Computed values

With MACE-MPA-0+D3(BJ) (machine-learned potential), we obtain for WMo3S8 [Imm2] an enthalpy of formation of -0.98 eV/atom. With PET-MAD-S 1.6 (machine-learned potential), we obtain for Al<sub>3</sub>AsSb<sub>2</sub> [Imm2, orthorhombic] an enthalpy of formation of -0.36 eV/atom. Calculations on WMo<sub>2</sub>VSe<sub>8</sub> [P-6m2, hexagonal] with DFT-LDA (remark: doubtful: it includes the strain energy of another functional's geometry) yield an enthalpy of formation of -0.69 eV/atom. Calculations on HoGdPd<sub>8</sub>C<sub>2</sub> [P6/mmm, hexagonal] with PBE+U yield an enthalpy of formation of -0.23 eV/atom. With r²SCAN+rVV10, we obtain for Co<sub>3</sub>NiAl<sub>4</sub> [R3, rhombohedral] (remark: doubtful: it includes the strain energy of another functional's geometry) an enthalpy of formation of -0.41 eV/atom. With SCAN, we obtain for TiSi5C6 [P3m1] (remark: doubtful: it includes the strain energy of another functional's geometry) an enthalpy of formation of -0.28 eV/atom. Calculations on Mn₂AlNbS₆ [No. 146] with LAK (remark: doubtful: it includes the strain energy of another functional's geometry) yield an enthalpy of formation of -0.99 eV/atom. Calculations on Pt2GeSi [Pmn21] with r2SCAN meta-GGA (remark: doubtful: it includes the strain energy of another functional's geometry) yield an enthalpy of formation of -0.58 eV/atom. Calculations on ordered Cd<sub>0.2</sub>Mg<sub>0.8</sub>S<sub>0.6</sub>Se<sub>0.4</sub> [R3m, rhombohedral] with PET-MAD-S 1.6 (machine-learned potential) yield an enthalpy of formation of -1.42 eV/atom. With DFT (PBE), we obtain for T′-La<sub>2</sub>PdO<sub>4</sub> [I4/mmm, tetragonal] (remark: doubtful: it includes the strain energy of another functional's geometry) an enthalpy of formation of -2.60 eV/atom. Calculations on Bi<sub>5</sub>Sb<sub>3</sub>Se<sub>12</sub> [Pm, monoclinic] with r²SCAN+D3(BJ) yield an enthalpy of formation of -0.37 eV/atom. With vdW-DF-cx, we obtain for WZr<sub>3</sub>Si<sub>2</sub>Ge<sub>2</sub> [Pm, monoclinic] (remark: doubtful: it includes the strain energy of another functional's geometry) an enthalpy of formation of -0.57 eV/atom.